Calculated properties

1. substrate-free HfO₂ film 5 cation layers thick, cut parallel to the (111) plane of the monoclinic P21/c crystal, relaxed in-plane lattice parameters, as-cut surface areas, clean surfaces: r²SCAN+rVV10 (remark: not checked against measurements) effective coordination number in cation layer 1 (counted from the surface, mean of both faces) 5.6, effective coordination number in cation layer 2 (counted from the surface, mean of both faces) 6.7, effective coordination number in cation layer 3 (counted from the surface, mean of both faces) 6.7